According to GGA-PBEsol, HfW2VSi4 [Pm] has a net spin moment of 0.1 μB/atom.
According to r2SCAN+rVV10, rhombohedral Sb2Se2Te [R-3m, no. 166] ((0001)-plane biaxial strain: +1%) (remark: without LO-TO splitting) has a highest optical phonon frequency at Γ of 191 cm⁻¹.
According to DFT-LDA, hexagonal SnTe2 [P63mc, no. 186] has a bulk modulus B0 of 54 GPa.
According to GGA-PBE, rhombohedral GaAlP2 [R3m, no. 160] has a mean atomic volume of 21 A^3/atom.
Experiment gives HgSe (sphalerite, F-43m) a density of 8.25 g/cm³. According to GGA-PBEsol, cinnabar-phase HgSe has a mass density of 10.06 g/cm^3, a mean nearest-neighbour (NN) spacing of 2.777 Å, a lattice parameter a of 4.026 Å, a unit-cell edge length c of 9.862 Å and a mean bond length between the Se site and its 6 nearest neighbours of 2.849 Å.
According to GGA-PBE, orthorhombic LiCaCu4 [Cmmm, no. 65] (+1.5% (100) biaxial strain, out-of-plane dimension fixed) has a density of states within about 0.2 eV of the Fermi energy of 0.399 states/eV per atom, a strain energy per atom of 2.493 meV atom⁻¹ and a half-trace of the in-plane stress tensor (compression negative) of 1.682 GPa.
At the vdW-DF level, rhombohedral Na2NbSbO6 [R-3, no. 148] (ordered, space group R-3, 100% unlike pairs) (remark: doubtful: it includes the strain energy of another functional's geometry) shows an energy relative to the R3 ordering of 1.495 meV atom⁻¹.
At the GW (G0W0 from PBE) level, tetragonal SiS2 [I-42d, no. 122] ((001)-plane biaxial strain: -0.8%) shows a calculated minimum direct band gap of 4.682 eV.
According to GGA-PBEsol, orthorhombic Y2Re4SiGeC2 [Amm2, no. 38] (P = 6 GPa) has a density of states within about 0.2 eV of the Fermi energy of 0.476 states/eV per atom.
At the GGA-PBEsol level, tetragonal CsAgO [I4/mmm, no. 139] (I-4m2 starting geometry) (remark: without LO-TO splitting) shows a highest optical phonon frequency at Γ of 503 cm⁻¹.
Experiment gives PtSi (MnP type, Pnma) at ambient pressure a density of 12.394 g/cm³ (X-ray density). Experiment gives PtSi (oP8, Pnma) a = 5.93 Å (on the paper's own axes). According to GGA-PBEsol, orthorhombic PtSi (P = 1.5 GPa) has a lattice parameter a of 5.570 Å, a cell parameter along the b axis of 3.598 Å, a unit-cell edge length c of 5.900 Å, a mass density of 12.54 g/cm^3, a mean nearest-neighbour (NN) spacing of 2.420 Å and a mean bond length between the Pt site and its 10 nearest neighbours of 2.659 Å.
At the optB88-vdW level, zinc-blende InP [F-43m] (-1.5% uniaxial strain along [110]) shows a strain energy per atom of 1.533 meV atom⁻¹ and an axial stress under uniaxial loading (tensile positive) of -1.235 GPa.
At the MACE-MPA-0 (machine-learned potential) level, orthorhombic MgZn2O3 [Cmc21, no. 36] shows a mean atomic volume of 12 A^3/atom.
According to GGA-PBEsol, rosiaite-type PbSb2O6 (remark: without LO-TO splitting) has a highest optical phonon frequency at Γ of 630 cm⁻¹.
At the PBE+U level, rhombohedral AgRh3Fe2O8 [R3m, no. 160] shows a mean atomic volume of 12 A^3/atom.
At the GGA-PBEsol level, cubic RuSi [F-43m, no. 216] shows a mean atomic volume of 18 A^3/atom.